Compound & Symmetry & Case & Functional & Remark & Result \\
\hline
GaB3N2P2 & Amm2 & external pressure of 3 GPa & PET-OMat-S (machine-learned potential) & - & average volume per atom 10.4 Å^3/atom \\
In2SeS & P-6m2 & - & PBE+D3(BJ) & - & E_form -0.53 eV atom⁻¹ \\
SiSn & P63/mmc & - & PBEsol & - & average volume per atom 21.9 Å^3/atom \\
CdCl2-type NiCl2 & R-3m & under biaxial strain of -3% in the (0001) plane & HSEsol & - & magnetic moment per atom 0.67 μ_B/atom \\
HgCdSe2 & P3m1 & ε_[1-100] = -0.75%, uniaxial & PET-OMat-S (machine-learned potential) & - & average volume per atom 30.3 Å^3/atom \\
Mg4CuAs3 & P-6m2 & - & revPBE & - & average volume per atom 22.6 Å^3/atom \\
LaN3O6 & R3m & under biaxial strain of -2.4% in the (0001) plane & PBEsol & - & lattice parameter along the a axis 10.07 angstrom; unit cell dimension c 4.366 angstrom; ρ 3.599 g/cm³; mean distance to the closest neighbouring atom 1.379 angstrom; minimum first-shell distance around O 1.252 angstrom; longest center-to-vertex distance in the O coordination polyhedron 1.261 angstrom \\
BN & P-6m2 & - & LDA & doubtful & hole effective mass m_h* harmonically averaged over directions 0.886 m0 \\
Ti2N2O & Cmc21 & -4.5% uniaxial strain along [100], other dimensions held & HSEsol & - & calculated energy band gap 3.28 eV \\
GdN & Fm-3m & - & PBE & without LO-TO splitting & top zone-centre optical mode 127 1/cm \\
Pb2SiSe4 & P21/c & under biaxial strain of +1.5% in the (001) plane & HSE06@PBE & - & calculated energy band gap 2.17 eV \\
AgMo4 & Fmmm & ε_[010] = +1.5%, uniaxial & EAM (force field) & - & average volume per atom 16.2 Å^3/atom \\
Ge2CO2 & I-4m2 & -2.4% (001) biaxial strain, out-of-plane dimension fixed & PBE+D3(BJ) & - & strain energy per atom 15.60 meV atom⁻¹; half-trace of the in-plane stress tensor (compression negative) -8.658 GPa \\
zincblende SiGe & - & - & GFN1-xTB (tight binding) & - & bulk modulus B 76 GPa \\
bcc Ag & - & - & PBE & doubtful: it includes the strain energy of another functional's geometry & total-energy difference E − E_P63/mmc 31.72 meV atom⁻¹ \\
Zn6Cd2SeS5Te2 & Cmm2 & under biaxial strain of -1% in the (001) plane & PBE+D3 & - & m_e* 0.12 m0 \\